Computed values

We ran r²SCAN on MgCuAu4Zn2 (#166) and found that its Cu 3d PDOS at EF (states/eV/Cu atom) is 0.11, its Au 5d PDOS at EF (states/eV/Au atom) is 0.057 and its Zn 3d PDOS at EF (states/eV/Zn atom) is 0.005.
When ordered Mg1.5Hg0.5Pt (#123) is calculated with r²SCAN, the Pt 5d PDOS at EF (states/eV/Pt atom) is 0.15 and the Hg 5d PDOS at EF (states/eV/Hg atom) is 0.011.
When ScRu2Sn (#123) is calculated with r²SCAN, the Sc 3d PDOS at EF (states/eV/Sc atom) is 0.21, the Ru 4d PDOS at EF (states/eV/Ru atom) is 0.61, the Sn 5s PDOS at EF (states/eV/Sn atom) is 0.008 and the Sn 5p PDOS at EF (states/eV/Sn atom) is 0.16.
When YMg3Pt (P21/m) is calculated with r²SCAN, the Y 4d PDOS at EF (states/eV/Y atom) is 0.85 and the Pt 5d PDOS at EF (states/eV/Pt atom) is 0.13.
When SrAuAl (P63/mmc) is calculated with r²SCAN, the Sr 4d PDOS at EF (states/eV/Sr atom) is 0.49, the Au 5d PDOS at EF (states/eV/Au atom) is 0.095 and the Al 3p PDOS at EF (states/eV/Al atom) is 1.08.
We ran r²SCAN on LaIr2Al3 (C2/m) and found that its La 5d PDOS at EF (states/eV/La atom) is 0.58, its La 4f PDOS at EF (states/eV/La atom) is 0.077, its Ir 5d PDOS at EF (states/eV/Ir atom) is 0.38 and its Al 3p PDOS at EF (states/eV/Al atom) is 0.33.
When TiMn3Rh4 (#123) is calculated with r²SCAN, the Ti 3d PDOS at EF (states/eV/Ti atom) is 0.36, the Mn 3d PDOS at EF (states/eV/Mn atom) is 0.36 and the Rh 4d PDOS at EF (states/eV/Rh atom) is 0.50.
When Y4CoZn (#15) is calculated with r²SCAN, the Y 4d PDOS at EF (states/eV/Y atom) is 0.77, the Co 3d PDOS at EF (states/eV/Co atom) is 0.38 and the Zn 3d PDOS at EF (states/eV/Zn atom) is 0.011.
We ran r²SCAN on CoIr2 (#71) and found that its Co 3d PDOS at EF (states/eV/Co atom) is 1.16 and its Ir 5d PDOS at EF (states/eV/Ir atom) is 1.01.
When ScSnO2 (#166) is calculated with r²SCAN, the Sc 3d PDOS at EF (states/eV/Sc atom) is 0.016, the Sn 5s PDOS at EF (states/eV/Sn atom) is 0.11, the Sn 5p PDOS at EF (states/eV/Sn atom) is 0.21 and the O 2p PDOS at EF (states/eV/O atom) is 0.028.
We ran r2SCAN+rVV10 on La4Sb2O (#139) and found that its La 5d PDOS at EF (states/eV/La atom) is 1.08, its La 4f PDOS at EF (states/eV/La atom) is 0.12, its Sb 5s PDOS at EF (states/eV/Sb atom) is 0.005, its Sb 5p PDOS at EF (states/eV/Sb atom) is 0.070 and its O 2p PDOS at EF (states/eV/O atom) is 0.031.
We ran r²SCAN on SrIrAs (#109) and found that its Sr 4d PDOS at EF (states/eV/Sr atom) is 0.23, its Ir 5d PDOS at EF (states/eV/Ir atom) is 0.70, its As 4s PDOS at EF (states/eV/As atom) is 0.021 and its As 4p PDOS at EF (states/eV/As atom) is 0.40.